First-principles data

compound & symmetry & case & theory & N(E) within ~0.4 eV of E$_{F}$ [states/eV per atom] & spin polarization around the Fermi energy [%] & largest on-site spin moment [Bohr magnetons] & E$_{strain}$ [meV atom⁻¹] & tangential stress [GPa] \\
\hline
Co$_{6}$Fe$_{5}$Ga & Cmmm & strained +1.5% in shear between [001] and [010] & GGA-PBEsol & 0.768 & -57.48 & 2.777 & 1.184 & 2.270 \\